DFT results

MS1 predicts that alpha-YC₂ has a DOS near E_F (about ±0.4 eV) of 0.241 states/eV per atom. DFT (r2SCAN) predicts that La2Pd2ZnSn in Pmc21 has a DOS near E_F (about ±0.4 eV) of 0.588 states/eV per atom, a polycrystalline shear modulus in the Voigt-Reuss-Hill approximation of 17.40 GPa, a VRH-averaged elastic modulus E of 48.38 GPa, a formation energy referenced to the Pnma phases of LaPdZn and LaPdSn of 16.57 meV per atom, an isotropic Poisson ratio (VRH) of 0.390 and a longitudinal wave velocity of the polycrystalline aggregate of 3.460 km/s. optPBE-vdW predicts that a neutral vacancy on the Ba sublattice (18-fold site) in monoclinic Sn₂Au₉Ba₃ in C2/m (28-atom cell) has a DOS near E_F (about ±0.4 eV) of 0.380 states/eV per atom. DFT (r2SCAN) predicts that a neutral vacancy on the Mg sublattice (next to 7 Mg and 3 Pd) in triclinic Pd₃Mg₉Sr in P1̄ (26-atom cell) has a DOS near E_F (about ±0.4 eV) of 0.435 states/eV per atom. MS0 gives a substitutional Pb impurity at the Sn site in rhombohedral SnAu₄Ca₃ in R3̄m (1 in 4) a DOS near E_F (about ±0.4 eV) of 0.379 states/eV per atom. r2SCAN+SOC gives a neutral vacancy on the Au sublattice in trigonal Al₃AuPt₂Zr₃ in P31m (54-atom cell) a DOS near E_F (about ±0.4 eV) of 0.518 states/eV per atom. HSE03 gives neutral H in an interstitial position in orthorhombic Zn₂Au₂Mg₃ in Cmmm (28-atom cell) (remark: doubtful) a DOS near E_F (about ±0.4 eV) of 0.228 states/eV per atom. DFT (r2SCAN) gives body-centered cubic V a DOS near E_F (about ±0.4 eV) of 1.593 states/eV per atom. hybrid DFT (HSE06) gives a substitutional Si impurity at the Al site (next to 3 Ir, 2 Ni and 3 Rh) in trigonal Al₃NiRhIr in P3m1 (1 in 18) a DOS near E_F (about ±0.4 eV) of 0.387 states/eV per atom. optPBE-vdW predicts that a substitutional Si impurity at the As site in trigonal MoAs in P3m1 (1 in 18) has a DOS near E_F (about ±0.4 eV) of 0.493 states/eV per atom. DFT (PBEsol) predicts that a neutral Ag-on-Ni antisite (site 3 of 3) in orthorhombic Al₈AgNi₆Pt in Cmmm (32-atom cell) has a DOS near E_F (about ±0.4 eV) of 0.347 states/eV per atom. hybrid DFT (HSE06) gives Si substituting for P in FrGaP in Immm (16.7% Si) a DOS near E_F (about ±0.4 eV) of 0.189 states/eV per atom. SCAN predicts that CoNi3Al2 in P4mm has a DOS near E_F (about ±0.4 eV) of 0.531 states/eV per atom, a DOS spin polarization near E_F of -8.76 % and a maximum local spin moment of 1.542 μ_B. DFT (PBEsol) gives NbMo3C4 in Fmm2 a DOS near E_F (about ±0.4 eV) of 0.389 states/eV per atom. DFT-LDA predicts that Sr3Pd7Al2 in R-3m has a DOS near E_F (about ±0.4 eV) of 0.384 states/eV per atom. hybrid DFT (HSE06) gives monoclinic SnAu₂SrBa in C2 a DOS near E_F (about ±0.4 eV) of 0.257 states/eV per atom. optB88-vdW gives Ba2LaHfO6 in C2/m a DOS near E_F (about ±0.4 eV) of 0.915 states/eV per atom. DFT (r2SCAN) predicts that a substitutional Ge impurity at the Si site in A15 Nb₃Si (1 in 8) has a DOS near E_F (about ±0.4 eV) of 1.019 states/eV per atom. hybrid DFT (HSE06) gives Mg14InBi in P-6m2 a DOS near E_F (about ±0.4 eV) of 0.364 states/eV per atom. DFT (r2SCAN) predicts that a neutral Y-on-Zr antisite in rhombohedral TaZr₃Y₃N₈ in R3̄m (30-atom cell) has a DOS near E_F (about ±0.4 eV) of 0.136 states/eV per atom. DFT (r2SCAN) gives neutral He in an interstitial position in tetragonal Al₈Pt in I4/mmm (27-atom cell) a DOS near E_F (about ±0.4 eV) of 0.331 states/eV per atom. hybrid DFT (HSE06) predicts that a substitutional Ge impurity at the Al site (next to 2 Al) in triclinic Al₃CuY₃ in P1̄ (1 in 12) has a DOS near E_F (about ±0.4 eV) of 0.562 states/eV per atom. optB88-vdW gives P substituting for Te (4-fold site) in PdTe4 in Pmna (1 in 32) a DOS near E_F (about ±0.4 eV) of 0.507 states/eV per atom. DFT (r2SCAN) gives a substitutional Bi impurity at the In site in triclinic In₄Ba₉N in P1̄ (1 in 8) a DOS near E_F (about ±0.4 eV) of 0.884 states/eV per atom.